When the reaction Si2H6* → 2 SiH3* on Co/Si-terminated CoSi(100) precovered with 1.9 (Cp) per nm² (1.56 nm² cell) is calculated with optB88-vdW//rev-vdW-DF2 (remark: the same calculation in rev-vdW-DF2 missed its lab check on clean surfaces' barriers; the clean surface's value is doubtful; the clean surface's cell may differ in width), the ΔΔE_TS (covered − clean, each vs. gas phase) is -0.03 eV.
We ran RPBE//rev-vdW-DF2 on the reaction Rh(Me-amd)(CO)2* + O* → Rh(CH3NC(CH3)NCH2)(CO)2* + OH* on Rh(111) precovered with 10.2 O per nm² (1.57 nm² cell, Me-amd: N,N'-dimethylacetamidinate) (remark: the barrier may be too high, as the path starts above the reactants' lowest state; the clean surface's cell may differ in width; it binds differently on the clean surface) and found that its ΔΔE_TS (covered − clean, each vs. gas phase) is 1.86 eV.
We ran optB88-vdW//rev-vdW-DF2 on the reaction HCHO* → CH2* + O* on Ru(0001) precovered with 1.9 (MeCp) per nm² (1.59 nm² cell) (remark: the same calculation in rev-vdW-DF2 missed its lab check on clean surfaces' barriers; the clean surface's cell may differ in width) and found that its ΔΔE_TS (covered − clean, each vs. gas phase) is -0.07 eV.
We ran r²SCAN+rVV10//rev-vdW-DF2 on the decomposition of surface-bound MoO₂F₂ to surface-bound MoOF₂ and O on Mo(110) with 14.3 coadsorbed Al atoms per nm² (1.12 nm² cell) (remark: the same calculation in rev-vdW-DF2 missed its lab check on clean surfaces' barriers; the clean surface was searched harder than the layer) and found that its ΔΔE_TS (covered − clean, each vs. gas phase) is 0.99 eV.
When the reaction Ir(acac)3* → Ir(CH3C(O)CC(CH3)O)(acac)2* + H* on Ir(211) precovered with 4.4 Al per nm² (1.82 nm² cell, acac: acetylacetonate) is calculated with r²SCAN+rVV10//rev-vdW-DF2 (remark: the same calculation in rev-vdW-DF2 missed its lab check on clean surfaces' barriers; the clean surface was searched harder than the layer), the ΔΔE_TS (covered − clean, each vs. gas phase) is 0.12 eV.
We ran rev-vdW-DF2 on the formation of AlCl₂* and Cl* from AlCl₃* on the Al/Rh-terminated RhAl(110) slab at an initial coverage of 15.8 Rh* per nm² (1.01 nm² cell) (remark: this method missed its lab check on clean surfaces' barriers; the clean surface's value is doubtful) and found that its ΔΔE_TS (covered − clean, each vs. gas phase) is -0.36 eV.
When Ni(CH₂CHCH₂)₂(a) → Ni(CH₂CHCH₂)(CH₂CHCH)(a) + H(a) on Si-terminated NiSi₂(111) predosed to a coverage of 15.6 Ni atoms/nm² (1.15 nm² cell) is calculated with rev-vdW-DF2 (remark: this method missed its lab check on clean surfaces' barriers; the barrier may be too low, as DFT didn't follow the whole path; it binds differently on the clean surface), the ΔΔE_TS (covered − clean, each vs. gas phase) is -0.36 eV.
We ran optB88-vdW//rev-vdW-DF2 on the reaction SiH₃N(CH₃)₂* → N(CH₃)₂* + SiH₃* on Si-terminated C54-TiSi₂(111) precovered with 1.7 C₆H₆ per nm² (1.82 nm² cell) (remark: the same calculation in rev-vdW-DF2 missed its lab check on clean surfaces' barriers; the barrier may be too high, as the path starts above the reactants' lowest state; the clean surface's cell may differ in width; the clean surface's value is doubtful) and found that its ΔΔE_TS (covered − clean, each vs. gas phase) is -0.08 eV.
We ran rev-vdW-DF2 on the reaction SiHCl3* → SiCl3* + H* on Si-terminated Mo3Si(110) precovered with 8.9 C per nm² (1.35 nm² cell) (remark: this method missed its lab check on clean surfaces' barriers; the surface itself rearranges; may include a further rebuilding of the surface; it binds differently on the clean surface; the clean surface's value is doubtful) and found that its ΔΔE_TS (covered − clean, each vs. gas phase) is 0.62 eV.
We ran RPBE//rev-vdW-DF2 on the SiH₂I₂* → SiHI₂* + H* step on CsCl-type RuSi(110) with Ru/Si termination and a PF₃ precoverage of 3.1 nm⁻² (0.97 nm² cell) (remark: the clean surface's value is doubtful) and found that its ΔΔE_TS (covered − clean, each vs. gas phase) is 1.53 eV.
When the reaction SiH4* → SiH3* + H* on Si-terminated tetragonal MoSi2(112) precovered with 3.6 (Cp) per nm² (1.65 nm² cell) is calculated with optB88-vdW//rev-vdW-DF2 (remark: the same calculation in rev-vdW-DF2 missed its lab check on clean surfaces' barriers; the barrier may be too high, as the path starts above the reactants' lowest state; the layer rearranges into a higher form than its reference, and a lower one may exist; the search may have missed a lower arrangement of the layer; the clean surface's cell may differ in width; it binds differently on the clean surface), the ΔΔE_TS (covered − clean, each vs. gas phase) is 0.55 eV.
We ran RPBE//rev-vdW-DF2 on the reaction Co(iPr-amd)2* → Co(CH3CH(CH3)NC(CH2)NCH(CH3)CH3)(iPr-amd)* + H* on Si-terminated CoSi2(111) precovered with 0.7 iPr-amd per nm² (1.49 nm² cell, iPr-amd: N,N'-diisopropylacetamidinate) (remark: the barrier may be far too high, as the path may not begin at the reactant's lowest pose; the clean surface was searched harder than the layer; may be bound too weakly, as this method favours another spin; it binds differently on the clean surface; the top lies below the separated reactants or products) and found that its ΔΔE_TS (covered − clean, each vs. gas phase) is 0.03 eV.
We ran optB88-vdW//rev-vdW-DF2 on adsorbed Al(C₂H₅)₃ splitting into adsorbed Al(C₂H₅)₂ and adsorbed C₂H₅ on the Al-terminated (110) facet of Al₃Ta, precovered with 7.2 CH₃ nm⁻² (1.4 nm² cell) (remark: the same calculation in rev-vdW-DF2 missed its lab check on clean surfaces' barriers; the layer has a lower arrangement that the search missed; only an estimate, as no saddle converged; it binds differently on the clean surface; the clean surface's value is doubtful) and found that its ΔΔE_TS (covered − clean, each vs. gas phase) is 2.31 eV.
When the reaction SiH3N(CH3)2* → SiH2N(CH3)2* + H* on Si-terminated IrSi(011) (axes b < a < c) precovered with 3.8 N(CH3)2 per nm² (1.57 nm² cell) is calculated with optB88-vdW//rev-vdW-DF2 (remark: the same calculation in rev-vdW-DF2 missed its lab check on clean surfaces' barriers; the layer rearranges into a higher form than its reference, and a lower one may exist; the clean surface's value is doubtful), the ΔΔE_TS (covered − clean, each vs. gas phase) is 1.08 eV.
When the reaction dmap* → CH3N(CH3)CH2C(CH3)O* + H* on Al/Ni-terminated NiAl(110) precovered with 2.4 dmap per nm² (1.64 nm² cell, dmap: 1-dimethylamino-2-propoxide) is calculated with rev-vdW-DF2 (remark: this method missed its lab check on clean surfaces' barriers; the layer has a lower arrangement that the search missed; the layer rearranges into a higher form than its reference, and a lower one may exist; it binds differently on the clean surface; the clean surface's cell may differ in width), the ΔΔE_TS (covered − clean, each vs. gas phase) is 1.00 eV.
When the reaction RhCl(CO)* → RhCl* + CO* on Si-terminated MnP-type RhSi(011) (axes b < a < c) precovered with 3.8 Cl per nm² (1.58 nm² cell) is calculated with RPBE//rev-vdW-DF2 (remark: the barrier may be too high, as the path starts above the reactants' lowest state; the saddle has no imaginary mode on a rigid slab; the clean surface was searched harder than the layer), the ΔΔE_TS (covered − clean, each vs. gas phase) is 0.57 eV.